First-principles data

Q: What does r²SCAN ΔSCF on r²SCAN+rVV10 geometries give for a C atom (in C9H24N3O3Zr; bonded to H, N, C and O) of the adsorbed product of the step O-Zr(NEtMe)3* + O3 → O-Zr(NEtMe)2(NMeCHMe-OOOH)* (earlier: Zr(NEtMe)4 binds at O-H and loses NEtMe as HNEtMe) on (101) face of alpha-cristobalite SiO₂ carrying 4.9 hydroxyls per square nanometre as single silanols (adsorbed at an areal density of 0.61/nm²) (remark: its lab check passed, but had no case like this; the product may have lower forms)?
A: The C 1s binding energy (referenced to the vacuum level of the adsorbate-free surface, calibrated to one measured line) is 292.00 eV.

Task: estimate the PBEsol ΔSCF on r²SCAN+rVV10 geometries result for a C atom (bonded to 3 H and N; one of 8 alike) of intact adsorbed Sn(NMe2)4 on clean MgO(100) (adsorbed at an areal density of 0.71/nm²) (remark: its lab check passed, but had no case like this).
Answer: C 1s binding energy (referenced to the vacuum level of the adsorbate-free surface, calibrated to one measured line) 290.14 eV

Q: What does RPBE ΔSCF on r²SCAN+rVV10 geometries give for a C atom (bonded to 2 H and C, and to 2 Ru of the surface) of intact adsorbed C2H2 on Ru(0001), with a full layer of H in fcc hollows (coverage 0.99 per nm²) (remark: at best metastable, as a reacted form is lower; a bond of the surface opens)?
A: The C 1s core-level binding energy relative to EF (calibrated against one experimental peak) is 283.96 eV.

Q: What does HSE06 ΔSCF on r²SCAN+rVV10 geometries give for a C atom (in a molecule with no bond to the surface; bonded to 3 H and C) of intact adsorbed SiMe3(OEt) on hydroxylated α-Al₂O₃(0001) termination with 15.3 μ-OH/nm² (adsorbed at an areal density of 0.73/nm²) (remark: its lab check passed, but had no case like this)?
A: The C 1s binding energy (referenced to the vacuum level of the adsorbate-free surface, calibrated to one measured line) is 289.71 eV.